Q: What does HSE06 give for a (100)-oriented ordered Hf0.5Ti0.5O2 surface (space group I-4m2, No. 119) (HfTiO4-terminated, with HfTiO4 beneath, from the bulk band edges)?
A: The electron affinity χ is 3.8 eV.

Task: estimate the HSE06 result for a (001)-oriented CrPSe3S surface (space group C2/m, No. 12) (terminated by 2 Se, with Se beneath, from the bulk band edges).
Answer: electron affinity χ 4.8 eV

Q: What does r²SCAN give for a (010)-oriented GdBiO3 surface (space group Cm, No. 8) (Gd-terminated, with 2 O beneath, from the bulk band edges)?
A: The electron affinity χ is 1.0 eV.

Task: estimate the r2SCAN+rVV10 result for a (10-1)-oriented ZrSe2S surface (space group P21/m, No. 11) (S-terminated, with 2 Se beneath, from the bulk band edges).
Answer: electron affinity χ 4.8 eV

Q: What does r²SCAN give for a (011)-oriented CaSn2O4 surface (space group Imma, No. 74) (terminated by half a layer of Ca, with Sn beneath, from the bulk band edges)?
A: The electron affinity χ is 1.5 eV.

Q: What does HSE06 give for a (100)-oriented Ba2Cu(BO3)2 surface (space group C2/m, No. 12) (Ba-terminated, with O beneath, from the bulk band edges)?
A: The electron affinity χ is 0.6 eV.

Task: estimate the r²SCAN result for a (0001)-oriented BaMg2FeH8 surface (space group P-3m1, No. 164) (terminated by 3 H, with Mg beneath, from the bulk band edges).
Answer: electron affinity χ 2.5 eV

Q: What does HSE06 give for the (001) surface of ZnIn2TeSe3 (space group P1) (ending in half a plane of In over 2 Se, from the bulk band edges)?
A: The electron affinity χ is 4.4 eV.

Task: estimate the HSE06 result for the (001) surface of CdGa2SnAs4 (space group I-42m) (ending in half a plane of Ga over 2 As, from the bulk band edges).
Answer: electron affinity χ 4.3 eV

Q: What does HSE06 give for the (101) surface of LiScF4 (space group I41/a) (ending in F over Li, from the bulk band edges)?
A: The electron affinity χ is 2.0 eV.

Q: What does HSE06 give for the (10-10) surface of LiEu4(CN2)3I3 (space group P63/mmc) (ending in I over 2 Eu, from the bulk band edges)?
A: The electron affinity χ is 0.9 eV.

Task: estimate the HSE06 result for the (210) surface of InAl3P4 (space group P-43m) (ending in In (out of InAl) over P, half a plane of Al and P, from the bulk band edges).
Answer: electron affinity χ 3.0 eV

Q: What does HSE06 give for a (110)-oriented Bi6Cr2O15 surface (space group Ccc2, No. 37) (O-terminated, with Cr, O, O, O, Bi, O and Bi beneath, from the bulk band edges)?
A: The electron affinity χ is 5.2 eV.

Q: What does HSE06 give for a (001)-oriented KLaTiO4 surface (space group P4/nmm, No. 129) (K-terminated, with O beneath, from the bulk band edges)?
A: The electron affinity χ is 0.6 eV.

Task: estimate the HSE06 result for a (010)-oriented LaBiO4 surface (space group C2/c, No. 15) (terminated by 2 O, with La beneath, from the bulk band edges).
Answer: electron affinity χ 5.7 eV

Task: estimate the HSE06 result for a (101)-oriented CaAl2O4 surface (space group P21/m, No. 11) (AlO-terminated, with AlO3 beneath, from the bulk band edges).
Answer: electron affinity χ -0.2 eV